## gaseous Sb(OH)(OiPr), name: hydroxo(isopropoxo)antimony
ωB97M-V//ωB97X-D3(BJ) results
remark: not checked against measurements
adiabatic electron affinity: 1.19 eV

## gaseous ZrH4, name: zirconium tetrahydride
r²SCAN-D4//ωB97X-D3(BJ) results
adiabatic electron affinity: 0.97 eV

## gaseous InMe2(iPr-amd), name: (N,N'-diisopropylacetamidinato)dimethylindium
B2GP-PLYP-D3(BJ)//ωB97X-D3(BJ) results
remark: not checked against measurements; the ion is at best metastable
AEA (anion rearranges): -0.21 eV
vertical detachment energy of the isomerized anion: 1.70 eV

## gaseous SnH2(CO), name: carbonyldihydridotin
r²SCAN-D4//ωB97X-D3(BJ) results
remark: not checked against measurements; another form is lower in this method
adiabatic EA (anion relaxes to weakly associated fragments): 0.83 eV
anion vertical detachment energy (anion consists of loosely bound fragments): 1.43 eV

## gaseous W(CO)3(NMe3), name: tricarbonyl(trimethylamine)tungsten
ωB97M-V//ωB97X-D3(BJ) results
remark: not checked against measurements
adiabatic electron affinity: 0.75 eV

## gaseous GeH(OMe)3, name: trimethoxygermane
CCSD(T)//ωB97X-D3(BJ) results
remark: not checked against measurements; the ion is at best metastable
adiabatic electron affinity: -0.38 eV
vertical electron detachment energy of the anion: 1.79 eV

## gaseous ZrS, name: zirconium monosulfide
r²SCAN-D4//ωB97X-D3(BJ) results
remark: not checked against measurements; a ground state's spin is unsure; this method's vertical and adiabatic electronic energies are in an impossible order, so at least one is poor
adiabatic electron affinity: 1.30 eV

## gaseous Sc(SMe)2, name: bis(methanethiolato)scandium
ωB97M-V//ωB97X-D3(BJ) results
remark: not checked against measurements; spin-contaminated
AEA (anion rearranges): 0.97 eV

## gaseous CrO2I2, name: diiododioxochromium
B2GP-PLYP-D3(BJ)//ωB97X-D3(BJ) results
remark: not checked against measurements; the double hybrid and the other functionals disagree; spin-contaminated; this method's vertical and adiabatic electronic energies are in an impossible order, so at least one is poor
adiabatic electron affinity: 1.06 eV

## gaseous AuCl, name: gold monochloride
B2GP-PLYP-D3(BJ)//ωB97X-D3(BJ) results
remark: this method's mean absolute error is over its lab check's limit
adiabatic electron affinity: 2.13 eV

## gaseous Zr(NMe2)3(OSiH3), name: tris(dimethylamido)(siloxo)zirconium
ωB97M-V//ωB97X-D3(BJ) results
remark: not checked against measurements; the ion is at best metastable
adiabatic electron affinity: -0.31 eV
vertical electron detachment energy of the anion: 0.70 eV

## gaseous Pd(allyl)2, name: bis(allyl)palladium
CCSD(T)//ωB97X-D3(BJ) results
remark: not checked against measurements; the ion is at best metastable
adiabatic electron affinity: -0.11 eV
vertical electron detachment energy of the anion: 0.65 eV